{"formula": "tetragonal rutile SnO2", "case": "scandium-on-tin substitution (Sc_Sn), charge +1, spin 1, about C2v symmetry, nucleus: Sn with 6 O at 2.04 to 2.09 Å, 4.81 Å from the atom with the most spin, mean of 4 alike", "xc": "DD-PBE0 on HSE06 geometries", "remark": "the isotropic part lacks core polarization", "Fermi contact term of the ¹¹⁹Sn hyperfine interaction [MHz]": 8.01, "axial component b of the tin-119 hyperfine tensor (A∥ = A_iso + 2b) [MHz]": -0.40}
{"formula": "zincblende SiGe", "sg": "F-43m", "case": "complex formed by a phosphorus-on-silicon substitution and the silicon vacancy (P_Si–V_Si), ordered compound, not a random alloy, M_tot(q = 0) = 1 μB, M_tot(q = -1) = 2 μB", "xc": "r2SCAN", "remark": "the spin is unsure; the same atoms are lower as another defect", "generalised configuration coordinate offset ΔQ between the 0 and -1 charge states [amu^½ Å]": 2.56, "maximum atomic displacement between charge states 0 and -1 [Å]": 0.14}
{"formula": "hexagonal AlN (P63mc) in which O substitutes for 1.39% of the N (dopant concentration 6.7×10²⁰ cm⁻³)", "case": "neutral dopants in a periodic supercell, undoped r2SCAN lattice parameters, without SOC", "xc": "TASK on r²SCAN geometries", "remark": "the same calculation in HSE06 missed its lab check; the sampled k-points may miss some valleys", "optical m* for n-type carriers [m_0]": 0.580, "unscreened plasma frequency [eV]": 1.26}
{"formula": "CoSi", "sg": "P213", "case": "interstitial P, most stable site, P takes a site of Si and pushes that atom out, P next to 6 Co and 2 Si, one Si atom moved from its own site to a site of Co, host Co displaced off the lattice sites", "xc": "r2SCAN", "P Bader charge [e]": -0.35, "P Bader volume [Å^3]": 11.6}
{"formula": "the aqueous cleavage of the Si-O bond of SiF3-OZr(OH)3 (a cluster model of a silicate of Zr) by HF with H3O⁺", "case": "3 further explicit waters, etchant at 1 mol/L, its parts already together, associative path", "xc": "ωB97M-V/C-PCM//B3LYP-D4", "remark": "this method missed its lab check; the metal has fewer neighbors than in many solids, so may react far more easily than its film; the metal may hold too few waters; forms with a further bridge, which can be much lower, were left out", "Gibbs free energy barrier at 25 °C (largest rise from the reactants or any preceding minimum) [kJ/mol]": 35.9, "log10 of the Eyring rate constant per bond (s⁻¹) at 25 °C and 1 M preassociated etchant": 6.5}
{"formula": "aqueous-phase scission of the tantalum–oxygen bond in TaO(OH)2-OTaO(OH)2 (a molecular model for Ta2O5) by the HF2⁻ ion", "case": "1 further explicit water, [etchant] = 1 M, path with the metal binding the incoming group first", "xc": "r²SCAN-D4/SMD//B3LYP-D4", "remark": "this method missed its lab check; includes the metal's uptake of water; the metal may hold too few waters; with so few waters the separated reactants lie too high, so the etchant seems too reactive; forms with a further bridge, which can be much lower, were left out", "G_rel of the product complex (25 °C, reference: infinitely separated reactants) [kJ/mol]": -84.9}
{"formula": "gaseous CoCp(thf)⁻", "case": "quartet, in loosely held pieces, anion of: (cyclopentadienyl)(tetrahydrofuran)cobalt", "xc": "ωB97X-D3(BJ)", "remark": "the ion is at best metastable", "zero-point energy EZP [eV]": 5.454}
{"formula": "β-Si3N4 (0001) surface without adsorbates", "case": "C atom (in C2H6N; bonded to 3 H and N; 2.3 Å above the adsorbate-free surface's top heavy atom) of reacted Ti(NMe2)4 (split into C6H18N3Ti (on N and Si) and C2H6N (on Si)), 0.67 nm⁻² coverage", "xc": "r²SCAN+rVV10", "remark": "the surface is metastable, as it has a lower form; other products may be lower", "minimum bond distance r_min(C–H) [Å]": 1.09, "maximum C–H bond length [Å]": 1.10, "r(C-N) [Å]": 1.47}
{"formula": "zincblende ZnS", "case": "tin-on-zinc substitution (Sn_Zn), charge-state-specific ground-state geometry", "xc": "HSE06", "remark": "not checked against measurements", "(+1/0) charge transition level above the VBM at -1.5% hydrostatic volume change [eV]": 1.826, "(+1/0) charge transition level above the VBM at +1.5% hydrostatic volume change [eV]": 1.778, "Fermi level above EV at which the stable charge state changes between +1 and 0, with -2% biaxial strain in the (001) plane [eV]": 1.765, "Fermi level above EV at which the stable charge state changes between +1 and 0, with +2% biaxial strain in the (001) plane [eV]": 1.676, "(+1/0) charge transition level above the VBM at -1% strain under uniaxial stress along [110] [eV]": 1.759, "(+1/0) charge transition level above the VBM at +1% strain under uniaxial stress along [110] [eV]": 1.761}
{"formula": "the reaction NiHCl* + H* → NiCl* + H2* on Al-terminated NiAl(100)", "xc": "harmonic transition-state theory on RPBE//rev-vdW-DF2", "remark": "no saddle was found on the path", "200 °C forward rate constant per site at unit coverages, log10(k/s⁻¹)": 5.7, "300 °C forward rate constant per site at unit coverages, log10(k/s⁻¹)": 7.7, "400 °C forward rate constant per site at unit coverages, log10(k/s⁻¹)": 9.1, "log₁₀(k_−1/s⁻¹), reverse step, per site with θ = 1 for each reacting adsorbate, T = 300 °C": 12.6}
{"formula": "NbAl3", "sg": "I4/mmm", "case": "D0₂₂, isotropic in-plane tension of (100), free to relax along the normal", "xc": "PBEsol", "remark": "past the first instability in r2SCAN", "true stress averaged over the two in-plane directions at ε_biax = 10% [GPa]": 16.2, "true stress averaged over the two in-plane directions at ε_biax = 11% [GPa]": 16.3, "true stress averaged over the two in-plane directions at ε_biax = 11.5% [GPa]": 16.0, "true stress averaged over the two in-plane directions at ε_biax = 12% [GPa]": 15.3}
{"formula": "reaction W(CH3)6* → W(CH3)5* + CH3* on Si-terminated tetragonal WSi2(112) precovered with 4.8 CH3 per nm²", "case": "surface cell area 1.24 nm²", "xc": "harmonic transition-state theory on r²SCAN+rVV10//rev-vdW-DF2", "remark": "the same calculation in rev-vdW-DF2 missed its lab check on clean surfaces' barriers; the layer rearranges into a higher form than its reference, and a lower one may exist; may be too fast, as any rise to the separated fragments isn't counted", "base-10 logarithm of the forward reaction rate constant in s⁻¹ at 200 °C": -0.6, "base-10 logarithm of the forward reaction rate constant in s⁻¹ at 300 °C": 1.7, "base-10 logarithm of the forward reaction rate constant in s⁻¹ at 400 °C": 3.3, "log10(reaction probability per collision from the gas) at 300 °C, site blocking by the layer ignored": -12.0}
{"formula": "reaction Ti(N(CH3)2)3(Cp)* → Ti(N(CH3)2)2(Cp)* + N(CH3)2* on Si-terminated C54-TiSi2(111) precovered with 8.8 Si per nm²", "case": "surface cell area 1.82 nm²", "xc": "harmonic transition-state theory on RPBE//rev-vdW-DF2", "remark": "the surface itself rearranges; the search may have missed a lower arrangement of the layer; may be too fast, as any rise to the separated fragments isn't counted; the reactant is unbound in this method, so this means little", "base-10 logarithm of the forward reaction rate constant in s⁻¹ at 200 °C": 6.0, "base-10 logarithm of the forward reaction rate constant in s⁻¹ at 300 °C": 7.1, "base-10 logarithm of the forward reaction rate constant in s⁻¹ at 400 °C": 8.0}
{"formula": "amorphous 3:2:1 indium-gallium-zinc oxide", "case": "In atom (bonded to 5 O; 3.01 Å from the defect) at interstitial H (charge -1; as a hydroxyl; nearest metals Ga at 2.4 Å, In at 2.8 Å, In at 3.0 Å, In at 3.2 Å and Ga at 3.2 Å)", "xc": "r2SCAN", "remark": "such values missed their lab check, which had only other elements; a learned potential made the glass; it may ionize in a larger cell; metals trap two of the electrons, and in HSE06 such forms are almost never as stable as charge +1; includes a lasting rearrangement of the glass", "¹¹⁵In NMR quadrupolar coupling parameter C_Q [MHz]": 100, "quadrupole asymmetry parameter η": 0.17}
{"formula": "hydroxylated monoclinic HfO2(-111) slab carrying 2.3 terminal OH groups, 2.3 bridging OH groups and 2.3 H2O molecules per square nanometer of surface", "case": "O atom (bonded to H and C; accepting an H bond from O, donating 2 H bonds to O) of intact adsorbed acetylacetone (enol), 0.76 nm⁻² coverage", "xc": "PBEsol ΔSCF on r²SCAN+rVV10 geometries", "remark": "not checked against measurements; at best metastable, as a reacted form is lower", "core-electron binding-energy shift of O 1s relative to O bonded to H and C in Hacac vapour [eV]": 0.38}
{"formula": "4H-SiC:Be (P63mc, [Be] = 1.3×10²¹ cm⁻³, 2.78% of C sites)", "case": "ordered array of neutral impurities on quasi-cubic (k) sites, 4 nearest-neighbor Si, pure host's r2SCAN lattice, local symmetry 3m, spin-orbit coupling neglected", "xc": "HSE06 on r²SCAN geometries", "remark": "not checked against measurements; another form is close in energy, and other methods may prefer it; the valence band edge is ill-defined", "calculated lowest majority-spin in-gap impurity band centre, E − E_VBM [eV]": 0.05, "calculated bottom of the lowest majority-spin dopant-induced band in the gap, with respect to the VBM [eV]": 0.03, "calculated lowest spin-majority gap impurity band, upper edge above the VBM [eV]": 0.33, "lowest in-gap impurity-band filling (majority spin) [%]": 100, "Be character of the lowest majority spin in-gap impurity band [%]": 25, "beryllium-neighbour weight of the lowest majority-spin impurity band in the gap [%]": 29}
{"formula": "T-phase (P42/nmc) Hf0.5Zr0.5O2 (101) film with 6 layers of metal ions and vacuum on both sides", "case": "indexed on a 3.6 × 3.6 × 5.2 Å cell, Hf and Zr in alternate planes, with 2 H2O taken up on each face, doped with 2 La for Hf and 1 O vacancy per 45 Å² cell, dopants in the second cation layer at the face with the higher vacuum level before doping", "xc": "r²SCAN+rVV10", "remark": "not checked against measurements; sensitive to the arrangement of H", "doping-induced change in the work function difference between faces (initially higher vacuum-level face minus initially lower) [eV]": 0.61}
{"formula": "TaI5···H2O2 precursor complex on the gas-phase protolysis pathway to Ta(OOH)I4 + HI", "case": "spin-zero state", "xc": "PW6B95-D3(BJ)//ωB97X-D3(BJ)", "remark": "not checked against measurements", "298 K enthalpy referenced to the isolated reactants [kJ/mol]": -60.7}
{"formula": "reactant complex of the gas-phase reaction Hf(MeCp)2(CH3)2 + Si(OH)(CH3)(OSiH3)2 → Hf(OSi(CH3)(OSiH3)2)(MeCp)(CH3)2 + MeCpH", "case": "singlet; second reactant: a molecular model of a silanol beside a methyl; surface modeled: a low-k organosilicate; MeCpH: 1-methylcyclopentadiene", "xc": "r²SCAN-D4//ωB97X-D3(BJ)", "remark": "not checked against measurements", "298 K enthalpy referenced to the isolated reactants [kJ/mol]": -25.8}
{"formula": "intermediate in the aqueous cleavage of the Si-O bond of Si(OH)3-OPO(OH)2 (a cluster model of phosphosilicate glass) by water (helped by NH3)", "case": "3 further explicit waters, etchant at 1 mol/L, associative path; at this point: adduct", "xc": "ωB97M-V/SMD//B3LYP-D4", "Si-O Wiberg bond order (bond to the leaving group)": 0.46, "IAO-derived charge of the silicon center [e]": 1.88, "IAO atomic charge on the departing O atom [e]": -0.99}
{"formula": "•Si≡C_3 centre near the polar-face 4H-SiC/SiO2 interface", "case": "0.8 Å into the 4H-SiC from interface 1, the Si face, (0001), of 4H-SiC against SiO2, total charge 0, reaction: Si-H → bare Si + H on a nearby anion", "xc": "r2SCAN", "remark": "one path at one site in one model; the end is hardly a minimum; only H's modes are counted, with one too many at the saddle; the same calculation in HSE06 missed its lab check", "ΔZPE of the forward barrier for H [eV]": -0.083, "ZPE(TS) − ZPE(initial state), D isotope [eV]": -0.059, "ZPVE correction to the reverse reaction barrier with H [eV]": -0.111, "ΔZPE of the reverse barrier with deuterium [eV]": -0.079, "zero-point energy correction to the reaction energy, with hydrogen [eV]": 0.028, "ZPE correction to ΔE_rxn with D in place of H [eV]": 0.020}
{"formula": "layered hexagonal Al0.75Sc0.25N with its layers held flat and P on 2.08% of the anion sites", "case": "relaxed lattice parameters and positions (zero stress), one Al36Sc12PN47 SQS, no configurational averaging", "xc": "r²SCAN+rVV10", "remark": "not checked against measurements", "relative energy (wurtzite phase = 0) [meV per formula unit]": 152.6}
{"formula": "zircon (ZrSiO4)", "case": "oxygen divacancy (V_O–V_O), charge -1, spin 1/2, about C2 symmetry, nucleus: Zr with 6 O at 2.23 to 2.32 Å, with the most spin", "xc": "r²SCAN on HSE06 geometries", "remark": "not checked against measurements; this charge is never the stable one", "⁹¹Zr nuclear quadrupole coupling constant (NQCC) [MHz]": -20.7}
{"formula": "reconstructed α-cristobalite SiO2(101) with NH2, after replacing 1.2 NH2 per nm² by F", "case": "reaction NH2(surface) + HF(g) → F(surface) + NH3(g), 1.63 nm² surface cell", "xc": "rev-vdW-DF2//r²SCAN+rVV10", "remark": "not checked against measurements; the surface is metastable, as it has a lower form", "ΔEr averaged over coverage from 0 to this value [eV]": -0.77, "average reaction energy from 0.6 per nm² to this coverage [eV]": -0.81}
{"formula": "monoclinic ZrO2", "sg": "P21/c", "case": "complex formed by an aluminum-on-zirconium substitution and an yttrium-on-zirconium substitution (Al_Zr–Y_Zr), charge -1, spin 1/2, about C1 symmetry, nucleus: Zr with 7 O at 2.05 to 2.28 Å, 6.76 Å from the atom with the most spin", "xc": "DD-PBE0 on HSE06 geometries", "remark": "this charge is never the stable one; the isotropic part lacks core polarization", "Zr-91 spin-dipolar hyperfine constant A_dip (A∥ = A_iso + 2A_dip) [MHz]": -0.25}
{"formula": "transition state of the gas-phase ligand exchange MoO2(acac)2 + BH3 → MoH(O)2(acac) + BH2OC(CH3)(CHC(CH3)(O))", "case": "singlet path, step 2 of 2; acac: acetylacetonate", "xc": "ωB97X-D3(BJ)", "imaginary frequency magnitude [cm^-1]": 82, "Hirshfeld partial charge summed over the first reactant's atoms [e]": 0.05}
{"formula": "zinc-blende InP", "sg": "F-43m", "case": "Na on In's site, net spin 1 μB at charge -1 and 0 μB at charge -2", "xc": "HSE06", "generalised configuration coordinate offset ΔQ between the -1 and -2 charge states [amu^½ Å]": 3.95, "maximum atomic displacement between charge states -1 and -2 [Å]": 0.36}
{"formula": "amorphous organosilicate dielectric (SiCOH) containing one -CH3 group per silicon atom (simulated as Si22C22O33H66)", "case": "one NO molecule, saddle-point configuration at one amorphous cell's bottleneck, nearest atom 1.68 Å from the bottleneck center in the gas-free matrix, minimum penetrant–matrix distance O–H 2.50 Å", "xc": "r²SCAN+rVV10", "remark": "the glass is a bond-switching model; the search can miss sites where the gas takes an electron or reacts; what the saddle joins is unconfirmed; one of the path's saddles is unconfirmed, so the barrier may be too low; a lower path may be missing; the top is approximate, as no saddle converged", "net Bader charge on the molecule [e]": -0.03, "proportion of the isolated molecule's spin that remains localised on it": 0.97, "molecular bond length d [Å]": 1.164, "maximum host-atom displacement [Å]": 1.23, "strain energy E_strain of the host glass [eV]": 0.19}
{"formula": "amorphous HfO2 on monolayer WS2", "case": "Hf atom (bonded to 5 O at 1.91 to 2.18 Å and 1 Cl at 2.74 Å; bonded to the added Cl; 2.3 Å into the amorphous HfO2 from the interface) at an O dangling bond (backed by two Hf) with Cl in place of the O (charge 0; 1.0 Å into the amorphous HfO2 from the interface) in a stack", "xc": "r²SCAN ΔSCF on HSE06+D3(BJ) geometries", "remark": "atoms' shifts narrowly missed their lab check; one small model of the interface; the frozen core made Hf's shifts 21% too large in test molecules", "ΔBE (Hf 4f, same atom, with defect minus without) [eV]": -0.01}
{"formula": "NbN", "sg": "P-6m2", "case": "vacancy-mediated chromium diffusion, occupying the Nb lattice site, associated with a missing Nb atom", "xc": "RPBE on r²SCAN geometries", "remark": "the same calculation in r2SCAN missed its lab check", "Q at fixed vacancy concentration [eV]": 2.50}
{"formula": "amorphous indium zinc oxide with an atomic In:Zn ratio of 5:1", "case": "O atom (bonded to 4 In; to 3 In without the defect; 2.73 Å from the defect) at an O vacancy holding two H (charge +2; as one H on metal and a hydroxyl; the missing O was bonded to 3 In; nearest metals In at 2.0 Å, In at 2.1 Å, In at 2.3 Å, Zn at 3.4 Å and In at 3.6 Å)", "xc": "LAK on r²SCAN geometries", "remark": "such values missed their lab check; a learned potential made the glass; the sign means little, as η is near 1", "¹⁷O C_Q [MHz]": -2.14}
{"formula": "amorphous In-Ga oxide (In:Ga = 1:1)", "case": "O atom (bonded to 2 In and 2 Ga; to 2 In and 1 Ga without the defect; 3.39 Å from the defect) at an O vacancy (charge +2; the missing O was bonded to 1 In and 2 Ga; nearest metals Ga at 1.8 Å, In at 1.9 Å, Ga at 2.9 Å, Ga at 3.2 Å and In at 3.7 Å)", "xc": "r2SCAN", "remark": "such values missed their lab check; a learned potential made the glass", "¹⁷O C_Q [MHz]": 2.57, "quadrupole asymmetry parameter η": 0.49}